{"formula": "orthorhombic BeZn2Te3", "sg": "Imm2", "xc": "PET-OMAD-S+D3(BJ) (machine-learned potential)", "lowest Γ-point phonon frequency excluding acoustic modes (imaginary reported as negative) [cm-1]": 54.43}
{"formula": "Hf2S", "sg": "P63/mmc", "case": "+1.5% biaxial strain in the (0001) plane", "xc": "MS-B86bl", "atomic volume [Å³/atom]": 20}
{"formula": "orthorhombic NbCo3", "sg": "Fmmm", "xc": "LDA", "electronic density of states near the Fermi level (within about 0.4 eV) [states/eV per atom]": 1.324, "spin polarisation near the Fermi level [%]": -11.28, "largest on-site spin moment [Bohr magnetons]": 0.635}
{"formula": "orthorhombic ZrTiN", "sg": "Cmmm", "xc": "r2SCAN", "atomic volume [Å³/atom]": 14}